Calculated properties

crystal; symmetry; case; method; remark; result
alpha-quartz SiO2; P3221; P on Si's site next to Zr on Si's site, charge +1, atom: P with 4 O at 1.51 to 1.54 Å, part of the defect; PBEsol ΔSCF on r²SCAN geometries; such values missed their lab check, which had only other elements; P 2p BE shift referenced to the phosphorus-on-silicon defect with charge +1 -0.45 eV
HF-adsorbed aminated monoclinic HfO2(001) (1.9 HF/nm² on a surface with 3.8 bridging NH2/nm² and 3.8 bridging OH/nm²); -; 1.05 nm² cell; r²SCAN+rVV10; "a rebuilt layer, which a real surface needn't reach; from a provisional projection; the starting surface has a lower form"; "mean ICOHP in the starting surface of the nitrogen–hafnium back bonds that remain intact, surface N subsequently bonded to 1 added H -4.45 eV; ICOHP_avg,after of retained N–Hf back bonds for surface N coordinated by 1 added H -3.03 eV"
alpha-titanium; -; r2SCAN structure; hybrid DFT (HSE06); the lattice has imaginary phonons at 295 K in one or more functionals; Fermi velocity averaged over the Fermi surface 4.78 ×10⁵ m/s
Co–Pt pair (neutral atoms, isolated); -; lowest electronic state found, the interaction energy over the bare nuclei's repulsion; scalar-relativistic r²SCAN; not checked against measurements; "ratio of the interatomic potential to the unscreened nuclear Coulomb repulsion at 0.35 Å 0.0866; ratio of the interatomic potential to the unscreened nuclear Coulomb repulsion at 0.4 Å 0.0670; ratio of the interatomic potential to the unscreened nuclear Coulomb repulsion at 0.45 Å 0.0528; ratio of the interatomic potential to the unscreened nuclear Coulomb repulsion at 0.5 Å 0.0422; ratio of the interatomic potential to the unscreened nuclear Coulomb repulsion at 0.6 Å 0.0271; ratio of the interatomic potential to the unscreened nuclear Coulomb repulsion at 0.7 Å 0.0171"
TiN/o-Hf0.5Zr0.5O2/TiN stack in short circuit ((001)-oriented Pca2_1 film, Ti-terminated (111) electrodes); -; 8 cation planes thick, ordered alloy, at -1% biaxial strain, rock-salt TiN strained to fit the film, abrupt single-domain model, polarization counted from cubic fluorite; spin-polarized r²SCAN+rVV10 on geometries relaxed without spin; "the same calculation in r2SCAN+rVV10 missed its lab check; includes any change in the interface's bonding"; electron barrier change ΔΦ_n upon polarization switching (away from the electrode minus toward it) 0.10 eV
the aqueous cleavage of the Si-N bond of SiCl(OH)2-NHSiH3 (a cluster model of nitride with leftover Cl) by H3PO4; -; 3 further explicit waters, etchant at 1 mol/L, associative path; ωB97M-V/C-PCM//B3LYP-D4; this method missed its lab check; G(product complex) − G(separated reactants) at 25 °C -29.9 kJ/mol
bare Cu(111) slab; -; "reaction [C2H5O]* + HfCp(NMe2)3 → NMe2* + [C2H5O]Hf(C5H5)(NMe2)2 (HfCp(NMe2)3 = (cyclopentadienyl)tris(dimethylamido)hafnium) at a full inhibitor layer of ethanol (bound by EtOH → C2H5O* + ½ H2; 4.7 per nm²), 1.48 nm² cell"; r²SCAN+rVV10; an unconfirmed saddle; "d_TS(Hf–O), reacting atoms 2.06 Å; d_TS(Hf–N), reacting atoms 3.58 Å; d_TS(N–Cu), reacting atoms 1.92 Å; d_TS(O–Cu), reacting atoms 2.16 Å"
substitutional P on the Ni sublattice at the Σ9 (221)/[1-10] STGB in CsCl-type NiAl; -; most stable site, one solute atom per 0.74 nm²; DFT (r2SCAN); -; "nearest Ni neighbour distance from the P solute 2.20 Å; nearest Al neighbour distance from the P solute 2.49 Å; Q_Bader(P solute) -1.56 e; atomic volume of the P solute (Voronoi) 12.6 Å³"
4H-SiC(0001) with one OH bonded to every surface silicon atom; -; etch step (*C)3Si(OH) + H2O(g) → (*C)2Si(OH)2 + *CH (H2O breaking the Si-C back bond), 0.98 nm² cell; rev-vdW-DF2//r²SCAN+rVV10; "r2SCAN+rVV10 missed its lab check on barriers; a higher saddle may lie on the way; on the hexagonally stacked one of this polytype's two terraces; the saddle covers only a later part of the step"; "ΔE‡ relative to the adsorbed reactants 3.45 eV; E(TS) − E(separated reactants) 3.01 eV"
gaseous PtS2; -; name: platinum disulfide; ωB97M-V without VV10//ωB97X-D3(BJ); "not checked against measurements; spin-contaminated"; average static electronic dipole polarizability 13.1 Å³
vacant O site in amorphous InGaZnO4; -; mean over O sites bonded to 1 In + 2 Zn; DFT (r2SCAN); "a learned potential made the glass; not checked against measurements"; ΔE vs the average O site for the +2 charge state -0.18 eV
amorphous 4:2:3 indium-gallium-zinc oxide; -; "O atom (bonded to 1 In and 3 Zn; 3.72 Å from the defect) at interstitial H (charge +1; as a hydroxyl; nearest metals Zn at 2.3 Å, Zn at 2.4 Å, Zn at 2.4 Å, In at 2.5 Å and Ga at 3.0 Å)"; LAK on r²SCAN geometries; "such values missed their lab check; a learned potential made the glass"; ¹⁷O quadrupole coupling constant (C_Q) -3.18 MHz